Calculated properties

| compound | system | method | remark | log10 of the uptake rate on TiSi2(001) over that on SiO2 (150 °C) | log10 of the uptake rate on TiSi2(001) over that on SiO2 (250 °C) | log10 of the uptake rate on TiSi2(001) over that on SiO2 (350 °C) |
|---|---|---|---|---|---|---|
| TiSi₂(001) (C54, bare) vs. SiO₂ (amorphous, 4.1 OH/nm²) | initial uptake of bis(cyclopentadienyl)ruthenium with no inhibitor, precursor pressure of 10 Pa | transition-state theory on r²SCAN+rVV10 (no better than guessing on published processes) | this method missed its lab check on sticking probabilities; first steps on ideal surfaces, not a film's selectivity; one patch of a glass that a learned potential made; the slab has a lower form; this approach missed its lab check on selectivity; uptake on TiSi2(001) may be too high | 18.2 | 14.6 | 12.2 |